Computed values

amorphous In-Ga-Zn oxide (In:Ga:Zn = 1:3:6), O atom (bonded to 1 Ga and 3 Zn at 1.81 to 2.36 Å), defect-free, quenched sample 5 by r²SCAN with semicore states (remark: such values missed their lab check; a learned potential made the glass) -> ¹⁷O QCC (C_Q) 4.15 MHz
cobalt disilicide (CoSi2) in No. 225, Fe dissolved, rich limits set by the pure elements or spontaneous vacancies, ignoring other compounds by r2SCAN (remark: not checked against measurements) -> equilibrium activation energy for diffusion by the interstitial mechanism, relative to its most stable site (Co-rich limit) 2.80 eV, equilibrium activation energy for diffusion by the interstitial mechanism, relative to its most stable site (Si-rich limit) 2.80 eV
zirconium nitride (ZrN) in No. 225, in shear on (110) along [001], other stresses relaxed by r2SCAN (remark: not checked against measurements; approximate; only a few wavevectors were tested) -> true stress at the onset of the first instability (soft phonon mode) 47.6 GPa, critical engineering shear strain γc for the first lattice instability 34.5 %
Sc-doped rocksalt Zn0.67Mg0.33O with Sc on 4.17% of cation sites and charge-compensating cation vacancies on 2.08%, stress-free, one quasi-random Zn29Mg16Sc2O48 cell by PBEsol (remark: not checked against measurements) -> unit-cell dimension a 4.255 Å
titanium monosilicide (TiSi) in No. 62, lanthanum diffusion via vacancies, on Si's site, paired with a vacancy of Si, axes b < c < a by RPBE on r²SCAN geometries (remark: not checked against measurements; activation energies built on it missed their lab check) -> diffusion barrier along [010] 2.86 eV, upper bound on the migration barrier within the (100) plane 4.38 eV, upper bound on the 3D migration barrier 4.44 eV, maximum saddle-point energy of the dopant-moving jumps, with the lowest dopant–vacancy pair as zero 2.86 eV
SiO2/Si3N4 stack, Si atom (bonded to 3 N at 1.70 to 1.71 Å and 1 Sb at 2.62 Å; bonded to the added Sb; 4.7 Å into the amorphous Si3N4 from the other interface) at a Si dangling bond (backed by three N) with Sb in place of the Si (charge -2; 6.5 Å into the amorphous Si3N4 from the interface) in a stack by PBEsol ΔSCF on HSE06 geometries (remark: atoms' shifts narrowly missed their lab check; one small model of the interface; the defect has rebonded away from its first site; the frozen core made Si's shifts 12% too large in test molecules) -> Si 2p core-level shift relative to the same atom in the defect-free structure -2.27 eV, ΔEB^initial(Si 2p) vs. the same atom without the defect -1.79 eV, core-hole screening contribution to the Si 2p shift with respect to the same atom in the absence of the defect -0.48 eV
tetragonal rutile tin dioxide, Cd(Sn) defect, net spin 2 μB at charge 0 and 1 μB at charge -1 by HISS (remark: this method missed its lab check) -> transition level ε(0/-) measured from the VBM 1.61 eV, transition level ε(0/-) measured down from the CBM 2.44 eV
amorphous InGaZnO4 with a surface OH density of 6.9 nm⁻², N atom (in C12H33N4Zr; bonded to 2 C and Zr; one of 2 alike) of reacted Zr(NEtMe)4 (turned into C12H33N4Zr (with H from the slab, on Ga and O)), coverage 0.43 per nm² by r²SCAN+rVV10 (remark: one small patch, and a learned potential made the glass; the surface is metastable, as it has a lower form; other products may be lower) -> minimum bond distance r_min(N–C) 1.45 Å, longest N–C bond length 1.46 Å, r(N-Zr) 2.11 Å, perpendicular height above the outermost heavy atom of the adsorbate-free substrate 2.3 Å
a shorted capacitor of polar (Pca21) Hf0.5Zr0.5O2 (001) between O-ended RuO2(100) electrodes, 8 cation planes thick, ordered alloy, rutile RuO2 strained to fit the film, abrupt single-domain model, polarization counted from cubic fluorite, with 1/2 N added for each outermost cation at its top interface, polarized toward the top interface, at the interface that the polarization points toward by r²SCAN+rVV10 (remark: not checked against measurements; the film reconstructed here) -> maximum height of the film's O atoms above its outermost cation plane 1.26 Å
Bi-for-Ru substitution in amorphous Ru80P20, mean over sites by r2SCAN (remark: this method missed its lab check; a learned potential made the glass; some hops end in hardly any well; some hops differ from the host atom's; only 2 sites gave a value; sites were chosen for an easy hop of the host's atom) -> ΔEa vs Ru self-diffusion, vacancy hop (barrier difference − binding) -1.27 eV
substitutional Mo at the Σ5(310)[001] symmetric tilt grain boundary in fcc Cu, one Mo atom per 0.20 nm² of boundary, pulled along its normal at 0 K with the lateral lattice held, 40-site bicrystal 3.6 Å across at its narrowest with boundaries 12 Å apart, strain counted from the clean bicrystal's length by r2SCAN -> maximally elongated Cu–Cu bond length, 0% strain 2.35 Å, largest void radius r_void to the nearest atomic center at ε = 0% 2.0 Å
reaction SiH3N(CH3)2* → N(CH3)2* + SiH3* on Si-terminated PtSi(011) (axes b < a < c) precovered with 3.8 CH2CHCH2 per nm², 1.58 nm² cell by r²SCAN+rVV10//rev-vdW-DF2 (remark: the same calculation in rev-vdW-DF2 missed its lab check on clean surfaces' barriers; any barrier to entering the layer is left out) -> saddle-point energy with respect to the gaseous reactant -0.20 eV
amorphous SiO2 bearing 1.4 free OH groups per nm², ligand transfer O* + PF5 → O-PF4* + F*, which hands F to a top Si atom (originally bonded to 4 O), 1.45 nm² cell by HSE06-D3(BJ)//r²SCAN+rVV10 (remark: not checked against measurements; one patch of a glass that a learned potential made; the site is in a strained three-membered ring; the surface is metastable, as it has a lower form) -> barrier height measured from the adsorbed state 0.43 eV, saddle-point energy relative to the separated reactants -0.10 eV, overall barrier (largest rise from any state to a later one) 0.43 eV
α-Al2O3 in R-3c, interstitial Ta, charge +1, spin 1, about S6 symmetry, nucleus: Ta with 6 O at 2.15 Å and 2 Al at 2.30 Å, part of the defect and with the most spin by PBEsol on HSE06 geometries (remark: transition-metal guests' couplings missed their lab check; the orbital term is left out, and may be large; the isotropic part lacks core polarization) -> dipolar hyperfine coupling constant of ¹⁸¹Ta (T in A∥ = a_iso + 2T) -18.4 MHz
Zn on In's site beside a vacancy of Se in free-standing monolayer InSe by rev-vdW-DF2 (remark: not checked against measurements) -> formation energy when neutral (from hcp Zn, solid In and solid Se) 2.37 eV
CH3C(O)2CHC(CH2)O* → CH3C(O)2CHC(CH)O* + H* on Ir(100) by rev-vdW-DF2 (remark: not checked against measurements) -> reaction energy E_rxn, non-interacting separate adsorbates -0.01 eV